DFT results

trigonal Mo2SSeTe2 in P3m1, #156 (under biaxial strain of +1.5% in the (0001) plane) was studied in SevenNet-0+D3(BJ) (machine-learned potential), where its V/N equals 21.9 Å³ per atom.